Calculated properties

compound	symmetry	system	functional	result
InY2	P6_3/mmc, No. 194	V(Y)⁰, Y-rich	DFT-r2SCAN	defect formation energy 1.20 eV
titanium(IV) carbonate	P-3, No. 147	(0001) face	r2SCAN+rVV10	ionization potential (semilocal DFT) 8.04 eV; CBM depth below vacuum (semi-local functional) 5.38 eV
kagome Sn2Fe3	R-3m, No. 166	-	DFT-r2SCAN	shear modulus 43 GPa; Young's modulus 110 GPa
Hf8C2N3	C2/m	(11-1) surface	DFT-r2SCAN	surface energy σ 2.35 J m-2
ordered BeGe0.5Si0.5P2	I-4, No. 82	-	r2SCANh	ΔH_f -0.41 eV atom⁻¹
ZrGa	Pnma	-	DFT-r2SCAN	ΔH_f -0.72 eV atom⁻¹
SrAl2S4	Cccm	-	an estimate of Ce³⁺'s light (r2SCAN+U ΔSCF and a learned potential's force constants, scaled to measurement)	estimated Ce³⁺ 5d→4f emission energy 3.13 eV
Bi4Sb3Te	Pm	-	r2SCAN+rVV10	cell volume per atom 32.7 Å³ per atom